DFT results

1. monoclinic Li₂BaSiSTe₂Se [Cm, monoclinic]: HSE06 (remark: doubtful: it includes the strain energy of another functional's geometry) excess enthalpy over a mechanical mixture of Cm Li₂BaSiSSe₃ and Cm Li₂BaSiSTe₃ 9.696 meV/atom
2. orthorhombic Ca₂CoCuN₂ [Pmmm, orthorhombic], neutral Co vacancy (VCo), periodic cell with 24 atoms: r2SCAN total spin moment per cell 2.973 Bohr magnetons, maximum local spin moment 2.109 Bohr magnetons
3. orthorhombic dicalcium aluminate (Ca₂Al₂O₅) [Fmmm, orthorhombic]: HSE06 calculated width of the largest electronic gap close to E_F 5.155 eV, calculated energy gap between occupied and unoccupied states 5.155 eV
4. monoclinic Ca₃Cu₂Ga₉ [C2/m, monoclinic], neutral Ga vacancy (VGa) (6-fold site), pure-element reservoirs, 28-atom supercell: HSE06 (remark: doubtful: it includes the strain energy of another functional's geometry) ΔE_f 1.18 eV
5. tetragonal Mn₄N₃ [I4/mmm, tetragonal]: r2SCAN DOS within ~0.4 eV of E_F 0.372 states/eV per atom, spin polarisation near the Fermi level 45.86 %, maximum local spin moment 3.482 Bohr magnetons
6. Y6GaAs2, (10-10) film, about 14 Å thick (on the ordered crystal's own axes): PBEsol calculated E_gap 0.00 eV
7. Ti3Cu4Al [Pmm2], Zn substituting for Al, 1 in 4: r2SCAN unit cell dimension a 3.017 Å, length of lattice vector b 6.204 Å, unit-cell parameter c 5.898 Å, average of the 14 shortest interatomic distances from the doping site 2.813 Å, relative variation of the volume per atom -0.119 %
8. (100) tetragonal V₅Cr₄ surface [I4/mmm, tetragonal], 8.7 Å slab: r2SCAN+rVV10 vacuum work function 4.19 eV
9. trigonal Sr₂PtSn₆ [P3̄m1, trigonal]: PBEsol (remark: without LO-TO splitting) top zone-centre optical mode 149 cm⁻¹
10. Hf5Mo5Ge6 [P321], neutral Mo vacancy (13-fold site), 32-atom cell: LDA DOS within ~0.4 eV of E_F 0.660 states/eV per atom
11. tetragonal SrMoNiP₂ [I4̄m2, tetragonal], neutral Mo-on-Ni antisite (MoNi), pure-element reservoirs, 25-atom supercell: r2SCAN ΔE_f 1.14 eV
12. NbB2 [P-3m1], Bi substituting for Nb, 1 in 18: r2SCAN DOS within ~0.4 eV of E_F 0.332 states/eV per atom
13. (010) monoclinic La₄Bi₂AsN₂ surface [C2/m, monoclinic], 8.3 Å slab: r2SCAN CBM depth below vacuum 2.73 eV
14. Sc4IrCu2Zn [R-3m], (10-10) surface, 4.0 Å film: PBEsol vacuum work function 3.24 eV
15. (001) monoclinic Sn₂Si₅ surface [C2/m, monoclinic], 9.2-Å-thick slab passivated with hydrogen: r2SCAN+rVV10 CBM depth below vacuum 3.95 eV
16. orthorhombic Ba₃Ge₂Si₂ [Immm, orthorhombic], neutral Ge self-interstitial (Geᵢ), periodic cell with 35 atoms: r2SCAN maximum change in position of a host atom 0.989 Å
17. monoclinic Co₅Ni₂ [C2/m, monoclinic]: r2SCAN DOS within ~0.2 eV of E_F 0.824 states/eV per atom, spin polarisation near the Fermi level -66.57 %, maximum local spin moment 1.956 Bohr magnetons
18. tetragonal Ba₂Sr₂Cu [P4/mmm, tetragonal]: vdW-DF3-opt1 DOS within ~0.4 eV of E_F 1.127 states/eV per atom
19. V2MoCr [P4/mmm], (110) surface, 8.4 Å film: LDA (remark: doubtful: it includes the strain energy of another functional's geometry) γ_surf 3.13 J m⁻²
20. monoclinic ordered In₀.₇₅Al₀.₂₅P₀.₅As₀.₅ [C2, monoclinic], neutral As vacancy (VAs), pure-element reservoirs, 32-atom supercell: r2SCAN ΔE_f 3.09 eV
21. (110) monoclinic Ir₂CoGe₄ surface [C2/m, monoclinic], 9.8 Å slab: HSE06 (remark: doubtful: it includes the strain energy of another functional's geometry) γ_surf 1.61 J m⁻²
22. monoclinic Ag₄SiSe₄ [Cm, monoclinic]: PBEsol (remark: doubtful: the gap is so narrow that the bands may be inverted) effective mass of electrons 0.21 mₑ
23. beta-arsenic tritelluride, Si dopant on an As site (SiAs), 1 in every 14 substituted: PBEsol+D3(BJ) (remark: doubtful: it includes the strain energy of another functional's geometry) substitutional energy 0.06 eV
24. HfTaSe2Te2 [P-1], neutral Te-on-Se antisite (next to 2 Hf and 1 Ta), 24-atom cell, from the pure elements: r2SCAN (remark: doubtful: it includes the strain energy of another functional's geometry) ΔE_f 0.94 eV